DFT results

According to LAK on r2SCAN geometries, a Ga atom (neighbours O at 1.86, 1.86, 1.91 and 1.92 Å; nearest metal Ga at 2.97 Å; 5.27 Å from the defect) at an O vacancy (charge +1; the missing O was bonded to 1 In and 2 Zn; nearest metals Zn at 1.7 Å, In at 2.2 Å, Zn at 2.3 Å, Zn at 3.7 Å and In at 4.0 Å) in low-density amorphous InGaZnO$_4$ (5.24 g/cm³) (remark: not checked against measurements; a learned potential made the glass; the isotropic part lacks core polarization; this form is never the stable one in HSE06) has a ⁶⁹Ga isotropic hyperfine coupling constant of 26.8 MHz, a ⁶⁹Ga principal hyperfine coupling (smallest in magnitude) of 25.7 MHz, a ⁶⁹Ga hyperfine principal value (intermediate in magnitude) of 26.1 MHz and a largest-magnitude principal component of the gallium-69 hyperfine interaction of 28.8 MHz.

At the HSE06 on r2SCAN geometries level, a Ga atom (neighbours O at 1.81, 1.85, 1.87 and 1.89 Å; nearest metal Ga at 3.10 Å; 4.29 Å from the defect) at an O vacancy (charge +1; the missing O was bonded to 4 Ga; nearest metals Ga at 1.9 Å, Ga at 2.1 Å, Ga at 2.4 Å, Ga at 2.4 Å and Ga at 3.2 Å) in amorphous indium gallium oxide with an atomic In:Ga ratio of 1:5 (remark: not checked against measurements; a learned potential made the glass; this method's Ga and In couplings were 30 to 70% too small in two measured radicals; the isotropic part lacks core polarization; this form is never the stable one in HSE06) shows a ⁶⁹Ga isotropic hyperfine coupling constant of 90.0 MHz, a ⁶⁹Ga principal hyperfine coupling (smallest in magnitude) of 87.0 MHz, a ⁶⁹Ga hyperfine principal value (intermediate in magnitude) of 87.0 MHz and a largest-magnitude principal component of the gallium-69 hyperfine interaction of 97.0 MHz.

At the LAK on r2SCAN geometries level, a Ga atom (neighbours O at 1.83, 1.85, 1.86 and 1.88 Å; nearest metal Ga at 2.94 Å; 3.86 Å from the defect) at an O vacancy holding two H (charge +1; as one H on metal and a hydroxyl; the missing O was bonded to 3 Ga; nearest metals Ga at 1.9 Å, Ga at 1.9 Å, Ga at 2.5 Å, Ga at 3.3 Å and Ga at 3.5 Å) in amorphous Ga2O3 (remark: not checked against measurements; a learned potential made the glass; the isotropic part lacks core polarization; this form is never the stable one in HSE06) shows a ⁶⁹Ga isotropic hyperfine coupling constant of 98.0 MHz, a ⁶⁹Ga principal hyperfine coupling (smallest in magnitude) of 94.0 MHz, a ⁶⁹Ga hyperfine principal value (intermediate in magnitude) of 94.0 MHz and a largest-magnitude principal component of the gallium-69 hyperfine interaction of 105 MHz.

At the LAK on r2SCAN geometries level, a Ga atom (neighbours O at 1.82, 1.85 and 1.86 Å; H at 1.67 Å; nearest metal Ga at 3.07 Å; 1.67 Å from the defect) at an O vacancy holding one H (charge 0; as H on metal; the missing O was bonded to 3 Ga; nearest metals Ga at 1.8 Å, Ga at 1.9 Å, Ga at 2.8 Å, Ga at 2.9 Å and Zn at 3.4 Å) in amorphous gallium zinc oxide with an atomic Ga:Zn ratio of 5:1 (remark: not checked against measurements; a learned potential made the glass; the structure isn't a minimum in HSE06; the isotropic part lacks core polarization; this form is never the stable one in HSE06) shows a ⁶⁹Ga isotropic hyperfine coupling constant of 352 MHz, a ⁶⁹Ga principal hyperfine coupling (smallest in magnitude) of 328 MHz, a ⁶⁹Ga hyperfine principal value (intermediate in magnitude) of 329 MHz and a largest-magnitude principal component of the gallium-69 hyperfine interaction of 398 MHz.

At the HSE06 on r2SCAN geometries level, a Ga atom (neighbours O at 1.83, 1.85, 1.85 and 1.86 Å; nearest metal Ga at 3.12 Å; 4.41 Å from the defect) at an O vacancy (charge +1; the missing O was bonded to 1 In and 2 Ga; nearest metals Ga at 1.7 Å, Ga at 2.2 Å, In at 2.5 Å, Ga at 3.1 Å and Ga at 3.4 Å) in a-InGaZnO (In:Ga:Zn = 1:4:1) (remark: not checked against measurements; a learned potential made the glass; this method's Ga and In couplings were 30 to 70% too small in two measured radicals; the isotropic part lacks core polarization; this form is never the stable one in HSE06) shows a ⁶⁹Ga isotropic hyperfine coupling constant of 53.5 MHz, a ⁶⁹Ga principal hyperfine coupling (smallest in magnitude) of 50.3 MHz, a ⁶⁹Ga hyperfine principal value (intermediate in magnitude) of 50.7 MHz and a largest-magnitude principal component of the gallium-69 hyperfine interaction of 59.5 MHz.

At the LAK on r2SCAN geometries level, a Ga atom (neighbours O at 1.81, 1.82 and 1.93 Å; nearest metal Zn at 2.96 Å; 1.62 Å from the defect) with the most spin in its sphere at an O vacancy (charge +1; the missing O was bonded to 2 Ga and 1 Zn; nearest metals Ga at 1.6 Å, Zn at 1.8 Å, Ga at 2.0 Å, Ga at 3.3 Å and Ga at 3.4 Å) in a-InGaZnO (In:Ga:Zn = 1:1:4) (remark: not checked against measurements; a learned potential made the glass; it may ionize in a larger cell; the isotropic part lacks core polarization; this form is never the stable one in HSE06) shows a ⁶⁹Ga isotropic hyperfine coupling constant of 1452 MHz, a ⁶⁹Ga principal hyperfine coupling (smallest in magnitude) of 1389 MHz, a ⁶⁹Ga hyperfine principal value (intermediate in magnitude) of 1393 MHz and a largest-magnitude principal component of the gallium-69 hyperfine interaction of 1573 MHz.

According to LAK on r2SCAN geometries, a Ga atom (neighbours O at 1.82, 1.83, 1.91 and 2.21 Å; nearest metal Zn at 3.02 Å; 1.85 Å from the defect) at an O vacancy (charge +1; the missing O was bonded to 1 Ga and 2 Zn; nearest metals Zn at 1.8 Å, Ga at 1.8 Å, Ga at 2.8 Å, Zn at 2.9 Å and Zn at 3.4 Å) in a-InGaZnO (In:Ga:Zn = 1:3:6) (remark: not checked against measurements; a learned potential made the glass; it may ionize in a larger cell; the isotropic part lacks core polarization; this form is never the stable one in HSE06) has a ⁶⁹Ga isotropic hyperfine coupling constant of 827 MHz, a ⁶⁹Ga principal hyperfine coupling (smallest in magnitude) of 787 MHz, a ⁶⁹Ga hyperfine principal value (intermediate in magnitude) of 789 MHz and a largest-magnitude principal component of the gallium-69 hyperfine interaction of 903 MHz.

At the LAK on r2SCAN geometries level, a Ga atom (neighbours O at 1.86, 1.86 and 1.88 Å; nearest metal Zn at 3.05 Å; 1.71 Å from the defect) with the most spin in its sphere at an O vacancy (charge +1; the missing O was bonded to 1 In, 1 Ga and 1 Zn; nearest metals Ga at 1.7 Å, Zn at 2.0 Å, In at 2.5 Å, Ga at 3.1 Å and In at 3.4 Å) in a-InGaZnO (In:Ga:Zn = 1:3:2) (remark: not checked against measurements; a learned potential made the glass; the isotropic part lacks core polarization; this form is never the stable one in HSE06) shows a ⁶⁹Ga isotropic hyperfine coupling constant of 1539 MHz, a ⁶⁹Ga principal hyperfine coupling (smallest in magnitude) of 1473 MHz, a ⁶⁹Ga hyperfine principal value (intermediate in magnitude) of 1474 MHz and a largest-magnitude principal component of the gallium-69 hyperfine interaction of 1670 MHz.

According to HSE06 on r2SCAN geometries, a Ga atom (neighbours O at 1.90, 1.90, 1.90 and 1.99 Å; nearest metal Zn at 2.85 Å; 1.7 Å from the defect) with the most spin in its sphere at an O vacancy (charge +1; the missing O was bonded to 2 Ga and 1 Zn; nearest metals Zn at 1.6 Å, Ga at 1.7 Å, Ga at 3.1 Å, Ga at 3.3 Å and Ga at 3.3 Å) in amorphous gallium zinc oxide with an atomic Ga:Zn ratio of 2:1 (remark: not checked against measurements; a learned potential made the glass; this method's Ga and In couplings were 30 to 70% too small in two measured radicals; the isotropic part lacks core polarization; this form is never the stable one in HSE06) has a ⁶⁹Ga isotropic hyperfine coupling constant of 1387 MHz, a ⁶⁹Ga principal hyperfine coupling (smallest in magnitude) of 1333 MHz, a ⁶⁹Ga hyperfine principal value (intermediate in magnitude) of 1335 MHz and a largest-magnitude principal component of the gallium-69 hyperfine interaction of 1493 MHz.

At the HSE06 on r2SCAN geometries level, a Ga atom (neighbours O at 1.85, 1.90 and 1.92 Å; H at 1.57 Å; nearest metal Ga at 2.94 Å; 1.57 Å from the defect) at an O vacancy holding one H (charge 0; as H on metal; the missing O was bonded to 1 Ga and 3 Zn; nearest metals Ga at 1.9 Å, Zn at 2.4 Å, Zn at 2.6 Å, Ga at 2.8 Å and Zn at 2.9 Å) in amorphous gallium zinc oxide with an atomic Ga:Zn ratio of 1:1 (remark: not checked against measurements; a learned potential made the glass; this method's Ga and In couplings were 30 to 70% too small in two measured radicals; the isotropic part lacks core polarization; this form is never the stable one in HSE06) shows a ⁶⁹Ga isotropic hyperfine coupling constant of 54.3 MHz, a ⁶⁹Ga principal hyperfine coupling (smallest in magnitude) of 50.8 MHz, a ⁶⁹Ga hyperfine principal value (intermediate in magnitude) of 51.0 MHz and a largest-magnitude principal component of the gallium-69 hyperfine interaction of 61.3 MHz.

According to LAK on r2SCAN geometries, a Ga atom (neighbours O at 1.84, 1.85 and 1.85 Å; nearest metal Zn at 3.01 Å; 1.9 Å from the defect) with the most spin in its sphere at an O vacancy (charge +1; the missing O was bonded to 1 In, 1 Ga and 2 Zn; nearest metals Ga at 1.9 Å, Zn at 2.2 Å, Zn at 2.2 Å, In at 2.9 Å and Ga at 3.2 Å) in a-InGaZnO (In:Ga:Zn = 4:2:3) (remark: not checked against measurements; a learned potential made the glass; the isotropic part lacks core polarization; this form is never the stable one in HSE06) has a ⁶⁹Ga isotropic hyperfine coupling constant of 1301 MHz, a ⁶⁹Ga principal hyperfine coupling (smallest in magnitude) of 1236 MHz, a ⁶⁹Ga hyperfine principal value (intermediate in magnitude) of 1238 MHz and a largest-magnitude principal component of the gallium-69 hyperfine interaction of 1431 MHz.

According to HSE06 on r2SCAN geometries, a Ga atom (neighbours O at 1.85, 1.86, 1.87 and 1.87 Å; nearest metal Ga at 3.03 Å; 3.97 Å from the defect) at an O vacancy (charge +1; the missing O was bonded to 4 Ga; nearest metals Ga at 1.9 Å, Ga at 2.3 Å, Ga at 2.3 Å, Ga at 2.4 Å and Ga at 3.2 Å) in amorphous In-Ga oxide (In:Ga = 1:2) (remark: not checked against measurements; a learned potential made the glass; this method's Ga and In couplings were 30 to 70% too small in two measured radicals; the isotropic part lacks core polarization; this form is never the stable one in HSE06) has a ⁶⁹Ga isotropic hyperfine coupling constant of 36.2 MHz, a ⁶⁹Ga principal hyperfine coupling (smallest in magnitude) of 33.9 MHz, a ⁶⁹Ga hyperfine principal value (intermediate in magnitude) of 34.4 MHz and a largest-magnitude principal component of the gallium-69 hyperfine interaction of 40.4 MHz.